Compound & Space group & Method & E_f [eV/atom] \\
\hline
Ta8Sn & I4/mmm & DFT (PBEsol) & -0.01 \\
Tl3WO3F3 & R3 & DFT-LDA & -2.05 \\